Computed values

PBEsol predicts that Pt_4 cluster on monolayer MoTe2 (lowest-lying isomer found, unreacted with the support) (remark: the same calculation in r2SCAN+rVV10 missed its lab check; the program warned about an electronic state) has an energy released per atom on forming the adsorbed cluster from free gas-phase atoms (positive if exothermic) of 4.54 eV.

DD-PBE0 gives Si self-diffusion along the Σ11 (113)[1-10] symmetric tilt grain boundary in diamond-cubic Si (charge state 0) (remark: not checked against measurements) an activation enthalpy of diffusion in the [1-10] direction, including any defect formation enthalpy of 2.71 eV and an activation enthalpy of diffusion in the [33-2] direction, including any defect formation enthalpy of 2.77 eV.

B3LYP-D4/C-PCM gives the wet-etch step in which water cleaves the Sn-O bond of SnF3-OSi(OH)3 (cluster model of Sn silicate) (3 extra explicit H2O, pure water, hydrolysis reaction) (remark: this method missed its lab check; the metal has fewer neighbors than in many solids, so may react far more easily than its film; the metal may hold too few waters; ωB97M-V's barriers on metals are below measured ones; forms with a further bridge, which can be much lower, were left out) a Gibbs free energy at 25 °C of the upper point relative to the lower point (points taken from the ωB97M-V barrier) of 74.8 kJ mol⁻¹.

LDA predicts that vacancy-compensated Ga-doped Pca2₁ Hf0.25Zr0.75O2, Ga on 12.5% of cation sites and vacancies on 3.12% of O sites (zero stress, single Zr21Hf7Ga4O62 SQS, single domain, axis 1 ∥ long axis, axis 3 ∥ P (fluorite reference)) (remark: not checked against measurements; the polar phase is strongly distorted) has a piezoelectric stress constant e33 of -1.93 C/m2, a piezoelectric stress constant e31 of 1.97 C/m2, a piezoelectric stress constant e32 of -2.74 C/m2, a piezoelectric stress constant e15 of 0.03 C/m2 and a piezoelectric stress constant e24 of 1.62 C/m2.

HSE06 gives one Cl atom replacing one O atom in amorphous In-Ga-Zn oxide (In:Ga:Zn atomic ratio 5:1:3) (O site with d(O–Zn) = 1.99 Å and d(O–In) = 2.05, 2.09 Å in the defect-free cell) (remark: a learned potential made the glass; not checked against measurements; one site in one model; includes a lasting rearrangement of the glass) a V_O filling energy per ½Cl2 (charge 0 vacant, +1 occupied, εF at the CBM, negative if energy is released) of -2.09 eV and a V_O filling energy per ½Cl2 (charge +2 vacant, +1 occupied, εF at the CBM, negative if energy is released) of -2.13 eV.

r2SCAN ΔSCF on HSE06 geometries gives a Ga atom (bonded to 3 O at 1.92 to 2.08 Å and 1 Sb at 2.69 Å; at the interface) in a stack of Al2O3/GaSb(001) stack (Ga-terminated substrate) (remark: atoms' shifts narrowly missed their lab check; one small model of the interface) a core-level shift (CLS) of Ga 2p from its mean binding energy at interior sites of the GaSb of 1.00 eV.

r2SCAN predicts that a Ga atom (with a share of the trapped electrons; neighbours O at 1.87, 1.89 and 1.90 Å; nearest metal Ga at 2.60 Å; 1.55 Å from the defect) at an O vacancy with one H 2.1 Å away (charge -1; as H on metal; the missing O was bonded to 1 In and 2 Ga; the metals nearest to the vacant site are Ga at 1.6 Å, Ga at 1.6 Å, In at 2.3 Å, Ga at 3.5 Å and Ga at 3.8 Å) in amorphous 2:3:1 indium-gallium-zinc oxide (remark: a learned potential made the glass; metals trap two of the electrons, and in HSE06 such forms are almost never as stable as charge +1) has an increase in s-electron count within the atomic sphere relative to the same atom without the defect of 0.07.

HSE06 (partly with r2SCAN force constants) + T-matrix and Boltzmann transport predicts that the La(In) defect in wurtzite indium nitride (P6_3mc) (isotropic average, with 1e20 neutral defects per cm³) (remark: the same calculation in r2SCAN missed its lab check) has a decrease in the lattice contribution to the thermal conductivity at room temperature of 42 % and a defect contribution to the thermal resistivity at room temperature of 5.5 m K/kW.

PBEsol predicts that the band of the Hf-Cl stretch of Cl bonded to Hf (mixed with the skeletal bend at Hf bonded to two Cl and three O; 2 modes per cell) at the reacting site before the step (O)2HfCl2* + H2O → (O)2HfCl(OH)* + HCl (earlier: HfCl4 binds at O-H and loses Cl as HCl, then the grafted group loses Cl as HCl to another O-H) on hydroxylated monoclinic HfO2(-111) with terminal and bridging OH densities of 2.3 and 2.3 nm⁻² respectively (simulation cell of 1.3 nm²) has a mean bond distance of the stretching bonds of 2.340 Å.

DLPNO-CCSD(T)/CBS//B3LYP-D4 plus ωB97M-V/SMD solvation gives Si-H bond oxidation by H2O2 in aqueous solution (Si cluster model Si(SiH3)3-H) (1 further explicit water, etchant at 1 mol/L, an alternative to the lowest path found, one-step oxidation) (remark: this method missed its lab check; a closed shell was kept, though an open one is lower) a Gibbs free energy barrier at 25 °C (largest rise from the reactants or any preceding minimum) of 137.8 kJ mol⁻¹.

PBEsol gives a single layer of NbOI2-structured NbOFCl with Cl and F alternating on the bridging sites and the metal atoms paired across Cl (in a form with the metals paired across the other halogen, from a polar start, on its own relaxed lattice) (remark: not checked against measurements) a total energy minus that of the polar form of 542.25 meV per 8-atom cell.

rev-vdW-DF2 with HSE06 band edges gives the K(i) defect in AlGa3P4 (P-43m) (ordered alloy, elemental reference states for all atomic chemical potentials) (remark: a lower state may be missing; not checked against measurements) a defect formation energy with EF halfway between the VBM and CBM of 3.37 eV and a defect charge state q (EF at midgap) of 1 e.

PBEsol on r2SCAN geometries gives La diffusion by exchange with a vacancy in AlOs (Pm-3m) (begun from La on an Os site and an Os vacancy, lowest pair configuration with La relocated to an Al site) (remark: not checked against measurements; an upper bound; activation energies built on it missed their lab check) a barrier to long-range 3D migration of 3.18 eV and a highest saddle-point energy for solute jumps, relative to the most stable solute–vacancy pair of 1.10 eV.

DD-RSH-CAM gives the Si(O) defect in α-aluminum oxide (R-3c) (remark: an unsure finite-size correction; the host's gap may be too wide) a (6+/4+) transition level above the valence band of 3.21 eV and a (6+/4+) transition level below the conduction band of 6.78 eV.

LDA predicts that vacancy-compensated Mg-doped Pca2₁ HfO2, Mg on 6.25% of cation sites and vacancies on 3.12% of O sites ((001)-oriented film at -2% epitaxial strain, biaxial, one Hf30Mg2O62 special quasirandom structure, uniform switching in which polar layers become spacers and vice versa) (remark: the same calculation in r2SCAN+rVV10 missed its lab check; real films switch at far lower fields) has an intrinsic coercive field from the maximum slope of the switching path, forward of 11.3 MV/cm and an intrinsic coercive field from max. dE/dP along the path, backward switching of 3.7 MV/cm.

PBEsol gives the band of the bend of OH bonded to Si (the 2nd highest in wavenumber of 3 such; one mode per cell) at the reacting site after the step O-H* + Si(nPr)(OMe)3 → O-Si(OMe)3* + C3H8 on hydroxylated (101) face of α-cristobalite SiO2 with 4.9 OH nm⁻² present as single silanols (simulation cell of 1.6 nm²) (remark: such values missed their lab check in r2SCAN+rVV10; the product may have lower forms) a band position (harmonic approximation) of 1025 cm-1.

ωB97M-V/SMD//B3LYP-D4 predicts that the aqueous cleavage of the Ge-Ge bond of Ge(OH)3-GeH3 (a cluster model of germanium) by OH⁻ with N(CH3)4⁺ (3 further explicit waters, etchant at 1 mol/L, its parts already together, associative path) (remark: this method missed its lab check) has a ΔE_elec of the product complex vs. separated reactants of -66.3 kJ mol⁻¹.

HSE06 gives a copper-on-boron substitution in c-BN (μ_tot(q = 0) = 2 μB, μ_tot(q = -1) = 1 μB, q = 0 in a metastable atomic configuration) (remark: such energies were too low in their lab check) a classical (Franck-Condon) emission energy for radiative electron capture at charge 0 of 3.52 eV, an optical ionization energy (vertical) for electron detrapping from charge -1 of 4.31 eV, a vertical emission energy for radiative hole capture at charge state -1 of 1.48 eV and a vertical photoionization energy for hole emission from charge state 0 of 2.27 eV.

r2SCAN predicts that Y diffusion within the Σ5 symmetric tilt grain boundary with (210) boundary plane and [001] tilt axis in fcc Rh (remark: this method missed its lab check) has an activation enthalpy of diffusion in the [001] direction, including any defect formation enthalpy of 2.75 eV.

PBEsol on rescaled r2SCAN geometries predicts that a free-standing wire, 0.43 nm across and running along [100], of TaN (tantalum nitride) (Fm-3m) (6 atoms/cell, cell formula Ta3N3, 300 K, I ∥ wire axis) (remark: not checked against measurements) has a Sharvin conductance of 2.45 G₀, a G_ballistic/A of 1.32 ×10¹⁵ S/m², a (G_bal/A)/(G_bal/A)_bulk of 0.881 and an electrical conductivity normalized to the bulk value for the same constant relaxation time of 0.476.

r2SCAN ΔSCF on r2SCAN+rVV10 geometries gives a surface Al atom (bonded to 3 N, and to N of the adsorbate; level with the adsorbate-free surface's top heavy atom) beside intact adsorbed SiH3(NiPr2) on bare (10-10) face of AlN (adsorption density 1.08 nm⁻²) (remark: its lab check passed, but had no case like this; its calibration, in a metal, may not carry over; at best metastable, as a reacted form is lower) an EB(Al 2p3/2) (adsorbate-free surface E_vac = 0, calibrated to one experimental line) of 78.07 eV.

G0W0@ωB97X-D3(BJ)//ωB97X-D3(BJ) gives gaseous Mn(OH)(hfac) (name: (hexafluoroacetylacetonato)(hydroxo)manganese) (remark: not checked against measurements) a binding energy of occupied level 31, counted from the highest, with levels of like energy grouped of 20.7 eV, a binding energy of occupied level 32, counted from the highest, with levels of like energy grouped of 21.4 eV, a binding energy of occupied level 33, counted from the highest, with levels of like energy grouped of 22.4 eV, a binding energy of occupied level 34, counted from the highest, with levels of like energy grouped of 24.1 eV, a binding energy of occupied level 35, counted from the highest, with levels of like energy grouped of 25.0 eV and a binding energy of occupied level 36, counted from the highest, with levels of like energy grouped of 26.0 eV.

PBEsol on r2SCAN geometries gives an excess Sn atom in non-crystalline Ru72B28 (initially placed in the largest voids and relaxed, averaged over sites) (remark: not checked against measurements; a learned potential made the glass) an incorporation energy with respect to bulk Sn of 0.79 eV.

LAK on r2SCAN geometries predicts that an O atom (bonded to 2 Ga and 1 Zn; 3.50 Å from the defect) at an O vacancy with one H 3.5 Å away (charge -1; as H on metal; the missing O was bonded to 2 Ga and 1 Zn; the metals nearest to the vacant site are Ga at 1.3 Å, Ga at 1.8 Å, Zn at 2.1 Å, Ga at 3.2 Å and Ga at 3.5 Å) in amorphous GaZnO_x (Ga/Zn = 2/1) (remark: such values missed their lab check; a learned potential made the glass; metals trap two of the electrons) has a C_Q(¹⁷O) of 2.83 MHz.

DD-RSH-CAM gives the Rh(Mg) defect in ZnMgO2 (Pmc2_1) (chemically ordered alloy) (remark: less sure for a partly filled d or f shell; the host's gap may be too wide) a (3+/2+) triple donor level above the valence band of 1.28 eV, a (3+/2+) triple donor level below the conduction band of 4.46 eV, a (2+/+) double donor level above the valence band of 1.70 eV, a (2+/+) double donor level below the conduction band of 4.04 eV, a (+/0) donor level above the valence band of 2.63 eV and a (+/0) donor level below the conduction band of 3.10 eV.

PBEsol on r2SCAN geometries gives the K(Mo) defect in MoN (molybdenum mononitride) (Pnma) (remark: not checked against measurements; the perfect host can distort, which makes this less sure) a heat of solution of potassium (references: bulk K and bulk Mo) of 4.24 eV.

LAK ΔSCF on r2SCAN geometries gives a Zn atom (neighbours O at 1.97, 1.98 and 1.98 Å; H at 1.59 Å; nearest metal Zn at 2.84 Å; 1.59 Å from the defect) at an O vacancy with one H 2.5 Å away (charge -1; as H on metal; the missing O was bonded to 2 In and 2 Zn; the metals nearest to the vacant site are In at 1.6 Å, In at 1.9 Å, In at 2.5 Å, Zn at 2.5 Å and Zn at 2.8 Å) in amorphous 5:1:6 indium-gallium-zinc oxide (remark: not checked against measurements; a learned potential made the glass; it may ionize in a larger cell; metals trap two of the electrons, and in HSE06 such forms are almost never as stable as charge +1; includes a lasting rearrangement of the glass; without the cell's charged background, about 0.2 eV higher per unit of positive charge) a Zn 2p XPS binding energy shift vs. the mean over Zn atoms in the defect-free film of -0.11 eV.

PBEsol on r2SCAN geometries gives the Ir(Ru) defect in RuSi (ruthenium monosilicide) (Pm-3m) (chemical-potential range limited by precipitation of the pure elements or by vacancies forming spontaneously, without other compounds as competing phases) (remark: not checked against measurements) a heat of solution of bulk iridium at the Ru-rich limit of -0.01 eV and a heat of solution of bulk iridium at the Si-rich limit of -0.93 eV.

r2SCAN-D4//ωB97X-D3(BJ) gives the entrance-channel complex of the gas-phase WBr5 + SiH(CH3)3 → WHBr4 + SiBr(CH3)3 exchange reaction (S = 1/2) (remark: not checked against measurements; strong spin-orbit coupling is left out) a 298 K enthalpy referenced to the isolated reactants of -45.5 kJ mol⁻¹.

PBEsol ΔSCF on HSE06 geometries predicts that an O atom (bonded to 3 Al at 1.77 to 1.82 Å; 2.2 Å from the defect's centre; 2.8 Å into the amorphous Al2O3 from the interface) at an O vacancy (charge 0; 2.6 Å into the amorphous Al2O3 from the interface) in a stack of Al2O3 on SiO2 (both amorphous) (remark: atoms' shifts narrowly missed their lab check; one small model of the interface) has an O 1s core-electron binding energy shift (ΔCEBE), zeroed at the interior average of the amorphous Al2O3 film without the defect of 0.57 eV, an O 1s initial-state shift with respect to the average binding energy in the interior of the amorphous Al2O3 without the defect of 0.68 eV and a final-state shift ΔEFS(O 1s) vs. the mean line inside a-Al2O3 without the defect of -0.11 eV.

LDA predicts that perovskite SrZrO3 with 2 Sc for Zr and 1 O vacancy in 8 formula units (lowest arrangement found, stress-free, space group Pm, pseudocubic axes a ≤ b ≤ c) (remark: not checked against measurements; includes local shifts around the defects) has an average polar displacement of Zr along a of 0.000 Å, a polar displacement parallel to b averaged over zirconium sites of 0.022 Å, a mean Zr polar displacement ⟨uc⟩ of 0.017 Å and an ionic polarisation (point-charge model, formal valences) of 2.4 μC/cm².

LAK on r2SCAN geometries predicts that an In atom (bonded to 5 O; to 6 O without the defect; 2.23 Å from the defect) at an O vacancy (charge +2; the missing O was bonded to 2 In and 2 Ga; nearest metals In at 2.1 Å, Ga at 2.2 Å, In at 2.2 Å, Ga at 2.5 Å and Ga at 3.7 Å) in amorphous In-Ga oxide (In:Ga = 2:1) (remark: such values missed their lab check, which had only other elements; a learned potential made the glass; the sign means little, as η is near 1) has a ¹¹⁵In C_Q of 256 MHz.